Calculated properties

Within r2SCAN meta-GGA, Nb<sub>3</sub>S [Pm-3n] is found to have a density of 7.994 g/cm3, an average nearest-neighbor distance of 2.602 Å, a cell length a of 5.054 Å and an average distance from the S site to its 12 nearest neighbors of 2.825 Å.